First-principles data

Cs4CeF7 (space group C2/m) by r2SCAN+U → mean net atomic charge of Cs from Bader analysis 0.90 e, mean net atomic charge of Ce from Bader analysis 2.29 e, mean net atomic charge of F from Bader analysis -0.84 e
LaRh2Ga9 (space group P6/mmm) by DFT-r2SCAN → mean net atomic charge of La from Bader analysis 1.42 e, mean net atomic charge of Rh from Bader analysis -1.07 e, mean net atomic charge of Ga from Bader analysis 0.08 e
La4SeS5 (space group Immm) by r2SCAN+rVV10 → mean net atomic charge of La from Bader analysis 1.92 e, mean net atomic charge of Se from Bader analysis -1.27 e, mean net atomic charge of S from Bader analysis -1.28 e
Na6TiBr8 (space group R-3m) by r2SCAN+U+rVV10 → mean net atomic charge of Na from Bader analysis 0.87 e, mean net atomic charge of Ti from Bader analysis 1.46 e, mean net atomic charge of Br from Bader analysis -0.84 e
CoPt5Cu4 (space group P4/mmm) by DFT-r2SCAN → mean net atomic charge of Co from Bader analysis 0.65 e, mean net atomic charge of Pt from Bader analysis -0.45 e, mean net atomic charge of Cu from Bader analysis 0.40 e
KY2AuTe4 (space group Cmcm) by r2SCAN+rVV10 → mean net atomic charge of K from Bader analysis 0.80 e, mean net atomic charge of Y from Bader analysis 1.87 e, mean net atomic charge of Au from Bader analysis -0.42 e, mean net atomic charge of Te from Bader analysis -1.03 e
TiV2Fe3 (space group P4/mmm) by DFT-r2SCAN → mean net atomic charge of Ti from Bader analysis 1.21 e, mean net atomic charge of V from Bader analysis 0.80 e, mean net atomic charge of Fe from Bader analysis -0.94 e
Ti2WGa (space group P4/mmm) by DFT-r2SCAN → mean net atomic charge of Ti from Bader analysis 1.18 e, mean net atomic charge of W from Bader analysis -1.31 e, mean net atomic charge of Ga from Bader analysis -1.05 e
ScIr2Zn (space group P4/mmm) by DFT-r2SCAN → mean net atomic charge of Sc from Bader analysis 1.61 e, mean net atomic charge of Ir from Bader analysis -1.00 e, mean net atomic charge of Zn from Bader analysis 0.39 e
Mo2Ir2PtB5 (space group Imm2) by DFT-r2SCAN → mean net atomic charge of Mo from Bader analysis 1.10 e, mean net atomic charge of Ir from Bader analysis -0.43 e, mean net atomic charge of Pt from Bader analysis -0.64 e, mean net atomic charge of B from Bader analysis -0.14 e
In3GaBi4 (space group P-43m) by r2SCAN+rVV10 → mean net atomic charge of In from Bader analysis 0.29 e, mean net atomic charge of Ga from Bader analysis 0.02 e, mean net atomic charge of Bi from Bader analysis -0.22 e
Sr6CaY2Cu6Ga3O21 (space group Cc) by DFT-r2SCAN → mean net atomic charge of Sr from Bader analysis 1.61 e, mean net atomic charge of Ca from Bader analysis 1.58 e, mean net atomic charge of Y from Bader analysis 2.23 e, mean net atomic charge of Cu from Bader analysis 1.11 e, mean net atomic charge of Ga from Bader analysis 1.84 e, mean net atomic charge of O from Bader analysis -1.33 e
Ba3Zn3Bi (space group P63/m) by DFT-r2SCAN → mean net atomic charge of Ba from Bader analysis 1.17 e, mean net atomic charge of Zn from Bader analysis -0.54 e, mean net atomic charge of Bi from Bader analysis -1.89 e
Ti3Mo3B4 (space group Amm2) by DFT-r2SCAN → mean net atomic charge of Ti from Bader analysis 1.25 e, mean net atomic charge of Mo from Bader analysis 0.30 e, mean net atomic charge of B from Bader analysis -1.16 e
Ca3Pd4Zn4 (space group Immm) by DFT-r2SCAN → mean net atomic charge of Ca from Bader analysis 1.42 e, mean net atomic charge of Pd from Bader analysis -1.08 e, mean net atomic charge of Zn from Bader analysis 0.01 e
tetragonal antiperovskite Cr3AsN by DFT-r2SCAN → mean net atomic charge of Cr from Bader analysis 0.93 e, mean net atomic charge of As from Bader analysis -1.13 e, mean net atomic charge of N from Bader analysis -1.67 e
LiGa(PO4)F (space group P-1) by DFT-r2SCAN → mean net atomic charge of Li from Bader analysis 0.92 e, mean net atomic charge of Ga from Bader analysis 2.16 e, mean net atomic charge of P from Bader analysis 3.89 e, mean net atomic charge of O from Bader analysis -1.54 e, mean net atomic charge of F from Bader analysis -0.80 e
Ca5Pt2Ag (space group I4/mcm) by DFT-r2SCAN → mean net atomic charge of Ca from Bader analysis 1.27 e, mean net atomic charge of Pt from Bader analysis -2.08 e, mean net atomic charge of Ag from Bader analysis -2.19 e
CdZn3Se4 (space group P-43m) by DFT-r2SCAN → mean net atomic charge of Cd from Bader analysis 0.80 e, mean net atomic charge of Zn from Bader analysis 0.84 e, mean net atomic charge of Se from Bader analysis -0.83 e
V5Fe5Si6 (space group Amm2) by DFT-r2SCAN → mean net atomic charge of V from Bader analysis 0.82 e, mean net atomic charge of Fe from Bader analysis -0.08 e, mean net atomic charge of Si from Bader analysis -0.62 e
La2Pt4AgP3 (space group P-4m2) by DFT-r2SCAN → mean net atomic charge of La from Bader analysis 1.69 e, mean net atomic charge of Pt from Bader analysis -0.67 e, mean net atomic charge of Ag from Bader analysis 0.02 e, mean net atomic charge of P from Bader analysis -0.24 e
CaNiO3 (space group P63/mmc) by r2SCAN+U → mean net atomic charge of Ca from Bader analysis 1.67 e, mean net atomic charge of Ni from Bader analysis 1.47 e, mean net atomic charge of O from Bader analysis -1.05 e
BaSrIn6 (space group Pmm2) by DFT-r2SCAN → mean net atomic charge of Ba from Bader analysis 1.16 e, mean net atomic charge of Sr from Bader analysis 1.35 e, mean net atomic charge of In from Bader analysis -0.42 e
CaPdGa2 (space group Cmcm) by DFT-r2SCAN → mean net atomic charge of Ca from Bader analysis 1.37 e, mean net atomic charge of Pd from Bader analysis -1.11 e, mean net atomic charge of Ga from Bader analysis -0.13 e